When LiB(OH)4 (space group Pbca, #61) (at 300 K) is calculated with DFT-r2SCAN, the lattice thermal conductivity (κ_l) along [100] is 3.1 W/(m K), the b-axis lattice thermal conductivity is 2.6 W/(m K) and the lattice thermal conductivity along [001] is 3.0 W/(m K).
When FeON (space group I4/mmm, #139) (at 300 K) is calculated with DFT-r2SCAN, the lattice thermal conductivity (κ_l) along [100] is 10 W/(m K), the b-axis lattice thermal conductivity is 10 W/(m K) and the lattice thermal conductivity along [001] is 6.0 W/(m K).
We ran DFT-r2SCAN on Sr3YbRhO6 (space group R-3c, #167) (at 600 K) and found that its lattice component of thermal conductivity (κ_l) is 2.7 W/(m K), its isotopically pure lattice thermal conductivity is 2.7 W/(m K), its lattice thermal conductivity including grain-boundary scattering (100 nm grains) is 2.3 W/(m K), its lattice thermal diffusivity is 0.97 mm²/s, its volumetric heat capacity at constant volume is 2.81 MJ/(m³ K) and its heat-capacity-weighted anharmonic phonon linewidth as a percentage of frequency is 3.8.
When Se2S (space group C2, #5) (at 300 K) is calculated with r2SCAN+rVV10, the lattice thermal conductivity (κ_l) along [100] is 0.92 W/(m K), the b-axis lattice thermal conductivity is 0.70 W/(m K) and the lattice thermal conductivity along [001] is 3.8 W/(m K).